DFT results

[DFT-r2SCAN] Cd2SnGeAs4 (I-4), (100) surface, 9.0 Å film: mean distance to the nearest neighbour = 2.525 Å, distance between the film's outermost nuclei = 9.064 Å, shortest distance between two atoms = 2.437 Å
[DFT-r2SCAN] Ba2Ga3Si (P-6m2), (11-20) surface, 6.5 Å film: mean distance to the nearest neighbour = 2.763 Å, distance between the film's outermost nuclei = 4.697 Å, shortest distance between two atoms = 2.390 Å
[DFT-HSE06] Ag2TeI4 (I4/m), (100) surface, 12.0 Å film: mean distance to the nearest neighbour = 2.819 Å, distance between the film's outermost nuclei = 11.73 Å, shortest distance between two atoms = 2.735 Å
[DFT-PBEsol] WNi2 (P6/mmm), (10-10) surface, 14.0 Å film: mean distance to the nearest neighbour = 2.388 Å, distance between the film's outermost nuclei = 12.81 Å, shortest distance between two atoms = 2.300 Å
[DFT-PBEsol] RhTi2W, (110)-cut slab, thickness ~9 Å, Zr replacing the outermost Ti atoms: mean distance to the nearest neighbour = 2.634 Å, height between the outermost atoms = 7.015 Å, distance from a replaced site to the nearest atom of the rest of the film = 2.700 Å
[DFT-r2SCAN] tetragonal GaTi3Zn2 (P4/mmm), (101)-oriented surface, 8.1-Å-thick slab: mean distance to the nearest neighbour = 2.706 Å, distance between the film's outermost nuclei = 7.188 Å, shortest distance between two atoms = 2.647 Å
[DFT-PBEsol] hexagonal AsLi6Sb (P-6m2), (11-20)-oriented surface, 4.5-Å-thick slab: mean distance to the nearest neighbour = 2.567 Å, distance between the film's outermost nuclei = 2.721 Å, shortest distance between two atoms = 2.468 Å
[DFT-r2SCAN] TiPdGe (P-6m2), (11-20) surface, 6.4 Å film: mean distance to the nearest neighbour = 2.573 Å, distance between the film's outermost nuclei = 4.633 Å, shortest distance between two atoms = 2.462 Å
[DFT-HSE06] monoclinic Cd2K2O4Sr (C2/m), (010)-oriented surface, 7.4-Å-thick slab: mean distance to the nearest neighbour = 2.221 Å, distance between the film's outermost nuclei = 5.519 Å, shortest distance between two atoms = 1.995 Å
[DFT-PBEsol] Au3In5Sn, (010)-cut slab, approximately 14 Å thick, {110} in cubic notation, with silver replacing the outermost indium: mean distance to the nearest neighbour = 2.762 Å, height between the outermost atoms = 11.46 Å, distance from a replaced site to the nearest atom of the rest of the film = 2.739 Å
[DFT-PBEsol] Br5Na2Tl3, (100)-cut slab, thickness ≈ 13 Å, indices referred to the ordered cell, Ag substituted for the outermost Tl: mean distance to the nearest neighbour = 2.837 Å, height between the outermost atoms = 11.26 Å, distance from a replaced site to the nearest atom of the rest of the film = 2.569 Å
[DFT-r2SCAN] tetragonal AgNbZr2 (P4/mmm), (110)-oriented surface, 9.6-Å-thick slab: mean distance to the nearest neighbour = 2.857 Å, distance between the film's outermost nuclei = 7.284 Å, shortest distance between two atoms = 2.814 Å
[DFT-PBEsol] AuGaZr, (110)-cut slab, thickness ~13 Å, In replacing the outermost Ga atoms: mean distance to the nearest neighbour = 2.672 Å, height between the outermost atoms = 11.33 Å, distance from a replaced site to the nearest atom of the rest of the film = 2.746 Å
[DFT-PBEsol] CoGe2 (cobalt digermanide), (100)-cut slab, thickness ~7 Å, Ni replacing the outermost Co atoms: mean distance to the nearest neighbour = 2.403 Å, height between the outermost atoms = 5.619 Å, distance from a replaced site to the nearest atom of the rest of the film = 2.362 Å
[DFT-r2SCAN] hexagonal Co3Zn (P-6m2), (11-20)-oriented surface, 6.3-Å-thick slab: mean distance to the nearest neighbour = 2.397 Å, distance between the film's outermost nuclei = 5.269 Å, shortest distance between two atoms = 2.351 Å
[DFT-r2SCAN] tetragonal MoSi2Ta2 (P4/mbm), (100)-oriented surface, 6.5-Å-thick slab: mean distance to the nearest neighbour = 2.512 Å, distance between the film's outermost nuclei = 5.222 Å, shortest distance between two atoms = 2.455 Å
[DFT-r2SCAN] PdAuBi6 (R-3), (11-20) surface, 10.5 Å film: mean distance to the nearest neighbour = 2.784 Å, distance between the film's outermost nuclei = 10.03 Å, shortest distance between two atoms = 2.706 Å
[DFT-r2SCAN] Mg2CdZn2S5 (I-4m2), (100) surface, 7.8 Å film: mean distance to the nearest neighbour = 2.353 Å, distance between the film's outermost nuclei = 6.719 Å, shortest distance between two atoms = 2.277 Å
[DFT-PBEsol] Rh3ScY2, (010)-cut slab, approximately 14 Å thick, {110} in cubic notation, with iridium replacing the outermost rhodium: mean distance to the nearest neighbour = 2.778 Å, height between the outermost atoms = 11.84 Å, distance from a replaced site to the nearest atom of the rest of the film = 2.610 Å
[DFT-r2SCAN] tetragonal HfMoNiTi (P4mm), (110)-oriented surface, 4.5-Å-thick slab: mean distance to the nearest neighbour = 2.450 Å, distance between the film's outermost nuclei = 2.315 Å, shortest distance between two atoms = 2.398 Å
[DFT-PBEsol] Cl6Cs2MnTl, (110)-cut slab, thickness ≈ 8 Å, indices referred to the ordered cell, I substituted for the outermost Cl: mean distance to the nearest neighbour = 2.722 Å, height between the outermost atoms = 7.467 Å, distance from a replaced site to the nearest atom of the rest of the film = 2.703 Å
[DFT-PBEsol] orthorhombic Co2Fe5Mn (Cmm2), (010)-oriented surface, 7.9-Å-thick slab (remark: doubtful): mean distance to the nearest neighbour = 2.372 Å, distance between the film's outermost nuclei = 5.994 Å, shortest distance between two atoms = 2.263 Å
[DFT-r2SCAN] hexagonal C2InSnY4 (P-6m2), (11-20)-oriented surface, 7.1-Å-thick slab: mean distance to the nearest neighbour = 2.465 Å, distance between the film's outermost nuclei = 5.399 Å, shortest distance between two atoms = 2.269 Å
[DFT-r2SCAN] orthorhombic Au3KSn3 (Pmmn), (100)-oriented surface, 7.0-Å-thick slab: mean distance to the nearest neighbour = 2.834 Å, distance between the film's outermost nuclei = 5.470 Å, shortest distance between two atoms = 2.714 Å
[DFT-r2SCAN] Ca4Pt3Ag (R-3m), (10-10) surface, 7.1 Å film: mean distance to the nearest neighbour = 2.897 Å, distance between the film's outermost nuclei = 5.929 Å, shortest distance between two atoms = 2.744 Å
[DFT-r2SCAN] orthorhombic CHf2N2Zr (Immm), (100)-oriented surface, 9.7-Å-thick slab: mean distance to the nearest neighbour = 2.189 Å, distance between the film's outermost nuclei = 8.114 Å, shortest distance between two atoms = 2.100 Å
[DFT-HSE06] trigonal Al2AsSb (P3m1), (11-20)-oriented surface, 8.3-Å-thick slab: mean distance to the nearest neighbour = 2.506 Å, distance between the film's outermost nuclei = 7.154 Å, shortest distance between two atoms = 2.396 Å
[DFT-r2SCAN] monoclinic Ag5Pt7 (P2/m), (100)-oriented surface, 11.9-Å-thick slab: mean distance to the nearest neighbour = 2.747 Å, distance between the film's outermost nuclei = 10.39 Å, shortest distance between two atoms = 2.670 Å
[DFT-PBEsol] Ge2LaPtRh, (100)-cut slab, thickness ≈ 8 Å, indices referred to the ordered cell, Ru substituted for the outermost Pt: mean distance to the nearest neighbour = 2.569 Å, height between the outermost atoms = 6.806 Å, distance from a replaced site to the nearest atom of the rest of the film = 2.453 Å
[DFT-r2SCAN] monoclinic As6La5Y (C2/m), (010)-oriented surface, 12.8-Å-thick slab: mean distance to the nearest neighbour = 2.956 Å, distance between the film's outermost nuclei = 10.64 Å, shortest distance between two atoms = 2.892 Å
[DFT-r2SCAN] tetragonal AgGa2Pt3 (P4/mmm), (110)-oriented surface, 6.1-Å-thick slab: mean distance to the nearest neighbour = 2.578 Å, distance between the film's outermost nuclei = 4.722 Å, shortest distance between two atoms = 2.455 Å
[DFT-HSE06] fluorite-type uranium dinitride, (111)-oriented surface, 12.1-Å-thick slab: mean distance to the nearest neighbour = 2.254 Å, distance between the film's outermost nuclei = 10.50 Å, shortest distance between two atoms = 2.249 Å